formula	space group	case	theory	result
Ge2S3Te	-	sheet, +0.8% biaxial strain in its plane	r2SCAN+rVV10	density of states within about 0.2 eV of the Fermi energy 0.206 states/eV per atom
Mo6SnSi	P4/mmm	-	DFT-r2SCAN	density of states within about 0.2 eV of the Fermi energy 0.772 states/eV per atom; Hill shear modulus 63.79 GPa; modulus of elasticity (Hill average) 175.5 GPa; C11 332.8 GPa; C12 175.6 GPa; C13 202.4 GPa
Hf5In2N3	R-3m, rhombohedral	-	DFT-PBEsol	density of states within about 0.2 eV of the Fermi energy 0.357 states/eV per atom
Al4NiRu2	R-3m, rhombohedral	-	optB86b-vdW	density of states within about 0.2 eV of the Fermi energy 0.461 states/eV per atom